First-principles data

formula & system & theory & remark & free-surface segregation energy E_seg^FS (solute on the TaN fracture surface, referenced to a substitutional site in bulk CoSi2, negative if bound) [eV] \\
\hline
Al substituting for Co at the coincidence interface of Si-terminated CoSi2(111) with Ta-terminated WC-type TaN(0001) & one solute atom per 0.86 nm², matched at 7:12 surface cells, rotated by 10.9°, TaN strained by -2.2% and -2.2% & r2SCAN & not checked against measurements; an idealized interface, with no sites tried inside the TaN; the conductor would break within itself first & -1.08 \\